Simulation summary

optB88-vdW predicts that Mg4HgS2Se3 [R3m] has a reciprocal of the direction-averaged inverse hole effective mass of 0.305 m_0.

r²SCAN+D3(BJ) predicts that N4S5 [P21] has a reciprocal of the direction-averaged inverse hole effective mass of 2.151 m_0.

r²SCAN+D3(BJ)-ATM gives LiLa2AuO2Se2 [P-4m2] a reciprocal of the direction-averaged inverse hole effective mass of 0.548 m_0.

mBJ gives Ga3AlP2N2 [Pm] a reciprocal of the direction-averaged inverse hole effective mass of 0.513 m_0.

GGA-PBEsol gives Zr2GeSnO8 [I-4] (remark: doubtful) a reciprocal of the direction-averaged inverse hole effective mass of 2.965 m_0.

LDA gives InGaAlSb3 [Cc] a reciprocal of the direction-averaged inverse hole effective mass of 0.073 m_0.

r²SCAN predicts that Mg3Cd3S5Se [P3m1] has a reciprocal of the direction-averaged inverse hole effective mass of 0.608 m_0.

TPSS predicts that lithium lanthanum sulfide (LiLaS2) [I41/amd] has a reciprocal of the direction-averaged inverse hole effective mass of 0.923 m_0.

GGA-PBEsol gives rubidium gold bromide (Rb3AuBr2) [Immm] a reciprocal of the direction-averaged inverse hole effective mass of 1.887 m_0, a G_Hill of 6.30 GPa, a Young's modulus E in the Hill approximation of 16.25 GPa, a ν_H of 0.290 and a longitudinal sound speed in the polycrystalline material of 2.252 km/s.

GGA-PBEsol gives gadolinium rubidium sodium sulfide (Gd3RbNa2S6) [C2/m] a reciprocal of the direction-averaged inverse hole effective mass of 0.487 m_0, a G_Hill of 26.62 GPa, a Young's modulus E in the Hill approximation of 66.74 GPa, a highest spin moment of any atom of 6.921 μB, a ν_H of 0.254 and a longitudinal sound speed in the polycrystalline material of 4.234 km/s.

GGA-PBEsol gives Sc3In2AlN6 [P2/m] a reciprocal of the direction-averaged inverse hole effective mass of 0.281 m_0, a G_Hill of 134.6 GPa, a Young's modulus E in the Hill approximation of 330.9 GPa, a ν_H of 0.229 and a longitudinal sound speed in the polycrystalline material of 8.077 km/s.

r²SCAN predicts that MgCdZn2Te4 [R3m] has a reciprocal of the direction-averaged inverse hole effective mass of 0.294 m_0.

r²SCAN+D3(BJ)-ATM predicts that LaScGeO5 [C2/c] has a reciprocal of the direction-averaged inverse hole effective mass of 1.125 m_0.

PBEsol+SOC gives BiFeB2O6 [R-3] (remark: not the ground state) a reciprocal of the direction-averaged inverse hole effective mass of 1.173 m_0, a highest spin moment of any atom of 4.032 μB and a maximum absolute m_orb over all atomic sites of 0.021 μB.

GGA-PBEsol gives MgTiSe3 [R-3] (remark: doubtful: the gap is so narrow that the bands may be inverted) a reciprocal of the direction-averaged inverse hole effective mass of 0.272 m_0.

r²SCAN gives InGaAlBAs3N [P1] (remark: doubtful) a reciprocal of the direction-averaged inverse hole effective mass of 0.499 m_0.

r²SCAN+D3(BJ)-ATM predicts that CuGaSeS [Cc] has a reciprocal of the direction-averaged inverse hole effective mass of 0.341 m_0 and an energy relative to the composition-weighted average of CuGaSe2 and CuGaS2 in their I-42d forms of 4.603 meV per atom.

mTASK gives sodium aluminum sulfide (NaAlS2) [C2] (remark: doubtful) a reciprocal of the direction-averaged inverse hole effective mass of 2.301 m_0.

r²SCAN predicts that Cu2InAlSe3S [P1] has a reciprocal of the direction-averaged inverse hole effective mass of 0.433 m_0, an ω_max(Γ) of the simulation cell of 402.7 cm-1 and an energy relative to the composition-weighted average of Cu2InAlS4 and Cu2InAlSe4 in their I-4 forms of 2.983 meV per atom.

r²SCAN+D3(BJ) gives magnesium indium aluminum sulfide (Mg3InAlS6) [R3m] a reciprocal of the direction-averaged inverse hole effective mass of 0.829 m_0.

HSEsol gives ScInZn2Rh2O8 [C2/m] a reciprocal of the direction-averaged inverse hole effective mass of 1.650 m_0, a G_Hill of 66.26 GPa, a Young's modulus E in the Hill approximation of 178.1 GPa, an ω_max(Γ) of the simulation cell of 667.5 cm-1, an energy relative to the composition-weighted average of ScZnRhO4 and InZnRhO4 in their Imma forms of 3.645 meV per atom and a ν_H of 0.344.

r²SCAN gives BaSr2O3 [Immm] (remark: doubtful) a reciprocal of the direction-averaged inverse hole effective mass of 1.400 m_0.

r²SCAN predicts that HfSeH2 [R3m] has a reciprocal of the direction-averaged inverse hole effective mass of 0.780 m_0.

r²SCAN predicts that AlBNAs [R3m] has a reciprocal of the direction-averaged inverse hole effective mass of 0.297 m_0.

MS1 predicts that BaCa2O3 [Immm] has a reciprocal of the direction-averaged inverse hole effective mass of 1.123 m_0.

r²SCAN predicts that Sr2Sc2Si2PN5 [P1] (remark: doubtful) has a reciprocal of the direction-averaged inverse hole effective mass of 1.491 m_0.

rev-vdW-DF2 gives K6Ag2IBr3 [C2] (remark: doubtful) a reciprocal of the direction-averaged inverse hole effective mass of 1.793 m_0.

LDA gives NaKSe [R-3m] (remark: doubtful) a reciprocal of the direction-averaged inverse hole effective mass of 2.098 m_0.

r²SCAN+D3(BJ)-ATM predicts that potassium lanthanum yttrium telluride (K2LaYTe4) [P2/m] has a reciprocal of the direction-averaged inverse hole effective mass of 0.437 m_0 and an ω_max(Γ) of the simulation cell of 169.5 cm-1.

r²SCAN predicts that rubidium zinc antimonide (RbZnSb) [P63/mmc] has a reciprocal of the direction-averaged inverse hole effective mass of 0.119 m_0.

LDA predicts that K4ZnBiSb [R3m] (remark: doubtful) has a reciprocal of the direction-averaged inverse hole effective mass of 1.480 m_0.

GGA-PBEsol gives defect zinc-blende Si3P4 (remark: doubtful: the gap is so narrow that the bands may be inverted) a reciprocal of the direction-averaged inverse hole effective mass of 0.291 m_0.